DFT results

## interstitial H near the interface of SiO2 on GaN(1-100), 0.1 Å into the amorphous SiO2 from interface 1, bonded to 1 N at charge +1, bonded to 1 N at charge -1
DFT (r2SCAN) results
remark: one site in one model; shallow levels aren't counted; the H stays a proton, with its electrons on the stack's own atoms; its depth differs with its charge
charge state with minimum formation energy at the GaN VBM: 1 e
lowest-energy charge state with the Fermi level at the GaN CBM: 0.00 e